Computed values

Ni2CoRu3WTi (P-4m2) by LDA -> density of states within about 0.4 eV of the Fermi level 0.943 states/eV per atom
Rh7Sc4Ge6 (Im-3m) by HSE06 -> density of states within about 0.4 eV of the Fermi level 0.331 states/eV per atom
SnAgY2 (P4/mmm), Au_Ag defect, substitution level 1/8 by HSE06 -> density of states within about 0.4 eV of the Fermi level 0.606 states/eV per atom
Nb4SiBi2 (I4/mcm) by r2SCAN+SOC -> density of states within about 0.4 eV of the Fermi level 0.558 states/eV per atom
Ta2W2MoSi10 (Fmm2), V substituting for Ta (site 1 of 2), 1 in 6 by HSE06 -> density of states within about 0.4 eV of the Fermi level 0.182 states/eV per atom
Ni4IrNb (F-43m), neutral Nb_Ir defect, 24-atom supercell by HSE03 -> density of states within about 0.4 eV of the Fermi level 0.753 states/eV per atom
NbTiCN (P4mm), neutral V_Ti defect (next to 5 C and 1 N), 32-atom supercell by rSCAN -> density of states within about 0.4 eV of the Fermi level 0.338 states/eV per atom
CuAg3Au12 (P4/mmm), neutral V_Au defect (site 3 of 5), 32-atom supercell by SOGGA11 -> density of states within about 0.4 eV of the Fermi level 0.304 states/eV per atom
AlNb4C2As (P-6m2) by HSE06 -> density of states within about 0.4 eV of the Fermi level 0.303 states/eV per atom
CuAg7 (P-1) by LDA (remark: doubtful: the k-mesh, or the interpolation on it, may be too coarse) -> density of states within about 0.4 eV of the Fermi level 0.249 states/eV per atom
AgY4 (I4/m), neutral V_Ag defect, 25-atom supercell by MS0 -> density of states within about 0.4 eV of the Fermi level 1.343 states/eV per atom
Nb2ScMgN4 (P2/m) by r2SCAN -> density of states within about 0.4 eV of the Fermi level 0.342 states/eV per atom
VNbTaN3 (P3m1) by HSE06 -> density of states within about 0.4 eV of the Fermi level 0.049 states/eV per atom
Sn2MnSbO8 (Cmmm), neutral V_Sn defect, 24-atom supercell by SCAN -> density of states within about 0.4 eV of the Fermi level 0.332 states/eV per atom, spin polarisation near the Fermi level 50.92 %, net spin moment of the cell 4.019 μB, largest spin moment on one atom 2.704 μB
Ga4Pd3IrY2 (P-4m2), neutral V_Ga defect (site 3 of 3), 30-atom supercell by r2SCAN+SOC -> density of states within about 0.4 eV of the Fermi level 0.507 states/eV per atom
Nb6CP2 (C2/m), Ti_Nb defect (14-fold site), substitution level 1/18 by LDA -> density of states within about 0.4 eV of the Fermi level 0.464 states/eV per atom